Formula; Symmetry; System; Method; Result
CdAlSbTe; No. 160; -; r2SCAN+rVV10; "theoretical density 4.96 g cm⁻³; cohesion energy 2.77 eV atom⁻¹; Fermi-level density of states 0.141 per eV per atom"
Y2O2Te; No. 139; -; DFT-r2SCAN; "theoretical density 5.84 g cm⁻³; energy above the lowest-energy combination of other phases -108 meV/atom; cohesion energy 6.49 eV atom⁻¹"
Cr4RhSn3(PO4)8; No. 8; -; r2SCAN+U; "theoretical density 4.20 g cm⁻³; energy above the lowest-energy combination of other phases 117 meV/atom; Fermi-level density of states 0.17 per eV per atom"
ScTaGe; No. 129; -; r2SCAN+rVV10; "theoretical density 8.80 g cm⁻³; energy above the lowest-energy combination of other phases -1 meV/atom; cohesion energy 6.22 eV atom⁻¹; Fermi-level density of states 0.44 per eV per atom"
Ni3Mo2O8(SeO3); No. 2; -; r2SCAN+U; "theoretical density 5.16 g cm⁻³; energy above the lowest-energy combination of other phases -1 meV/atom"
CaNi4O8; No. 166; -; DFT-r2SCAN; "theoretical density 4.34 g cm⁻³; energy above the lowest-energy combination of other phases -22 meV/atom; cohesion energy 4.73 eV atom⁻¹"
Rb2Pb2Te3; No. 15; -; r2SCAN+rVV10; "theoretical density 5.68 g cm⁻³; energy above the lowest-energy combination of other phases 7 meV/atom; cohesion energy 3.00 eV atom⁻¹"
AlB2-type BaGa2; -; -; r2SCAN+rVV10; "theoretical density 5.40 g cm⁻³; cohesion energy 3.34 eV atom⁻¹; Fermi-level density of states 0.631 per eV per atom"
Ni6Pt5; No. 1; -; DFT-r2SCAN; "theoretical density 15.39 g cm⁻³; energy above the lowest-energy combination of other phases 31 meV/atom; cohesion energy 5.21 eV atom⁻¹; Fermi-level density of states 0.73 per eV per atom"
U2Ru2Sn; No. 127; no spin; DFT-r2SCAN; "theoretical density 13.48 g cm⁻³; cohesion energy 5.65 eV atom⁻¹; Fermi-level density of states 0.721 per eV per atom"
LaHfSbO6; No. 149; -; r2SCAN+rVV10; "theoretical density 6.91 g cm⁻³; energy above the lowest-energy combination of other phases 46 meV/atom; cohesion energy 6.42 eV atom⁻¹"
Ti3Co2; No. 123; no spin; DFT-r2SCAN; "theoretical density 6.36 g cm⁻³; cohesion energy 4.90 eV atom⁻¹; Fermi-level density of states 1.06 per eV per atom"
BiCoSb14Te24; No. 8; -; r2SCAN+rVV10; "theoretical density 6.48 g cm⁻³; energy above the lowest-energy combination of other phases 25 meV/atom; cohesion energy 2.79 eV atom⁻¹; Fermi-level density of states 0.21 per eV per atom"
Chevrel phase CdMo6Se8; -; -; DFT-r2SCAN; "theoretical density 6.95 g cm⁻³; energy above the lowest-energy combination of other phases 31 meV/atom; cohesion energy 4.26 eV atom⁻¹; Fermi-level density of states 0.65 per eV per atom"
Ba2HgO2Cl2; No. 12; -; optB86b-vdW; "theoretical density 5.61 g cm⁻³; energy above the lowest-energy combination of other phases -51 meV/atom"
Ca2Mg3Al; No. 194; -; r2SCAN+rVV10; "theoretical density 1.93 g cm⁻³; energy above the lowest-energy combination of other phases 12 meV/atom; cohesion energy 2.45 eV atom⁻¹; Fermi-level density of states 0.44 per eV per atom"
Ba2NpMoO6; I4/m; -; DFT-r2SCAN; "theoretical density 7.68 g cm⁻³; energy above the lowest-energy combination of other phases 38 meV/atom; cohesion energy 6.11 eV atom⁻¹"
Zr3Ru3Ge2B; No. 189; -; DFT-r2SCAN; "theoretical density 8.79 g cm⁻³; energy above the lowest-energy combination of other phases 13 meV/atom; cohesion energy 6.38 eV atom⁻¹; Fermi-level density of states 0.35 per eV per atom"
Hf2Zr3N4; C2/m; -; r2SCAN+rVV10; "theoretical density 9.65 g cm⁻³; energy above the lowest-energy combination of other phases 40 meV/atom; cohesion energy 7.42 eV atom⁻¹; Fermi-level density of states 0.38 per eV per atom"
Ni20Ga3B6; No. 225; -; DFT-r2SCAN; "theoretical density 8.55 g cm⁻³; energy above the lowest-energy combination of other phases -17 meV/atom; cohesion energy 5.10 eV atom⁻¹; Fermi-level density of states 0.44 per eV per atom"
TiW2Re; No. 71; -; DFT-r2SCAN; "theoretical density 16.12 g cm⁻³; energy above the lowest-energy combination of other phases 28 meV/atom; cohesion energy 7.28 eV atom⁻¹; Fermi-level density of states 0.45 per eV per atom"
CeNi2Si3; No. 139; -; DFT-r2SCAN; "theoretical density 6.15 g cm⁻³; energy above the lowest-energy combination of other phases 60 meV/atom; cohesion energy 5.22 eV atom⁻¹; Fermi-level density of states 0.45 per eV per atom"
Sc3Cu4Si4; No. 71; -; DFT-r2SCAN; "theoretical density 5.08 g cm⁻³; energy above the lowest-energy combination of other phases -33 meV/atom; cohesion energy 4.86 eV atom⁻¹; Fermi-level density of states 0.20 per eV per atom"
CaGaO(BO3); Ccc2; -; DFT-r2SCAN; "theoretical density 3.26 g cm⁻³; energy above the lowest-energy combination of other phases 10 meV/atom; cohesion energy 5.92 eV atom⁻¹"